Simulation summary

crystal & symmetry & theory & interband ε2 (0.5 eV) & interband ε2 (0.75 eV) & interband ε2 (1 eV) & interband ε2 (1.25 eV) & interband ε2 (1.5 eV) & interband ε2 (2 eV) \\
\hline
BaIrZn2In & P4/mmm & DFT (r2SCAN) & 2.2 & 1.9 & 2.9 & 5.7 & 6.8 & 9.3 \\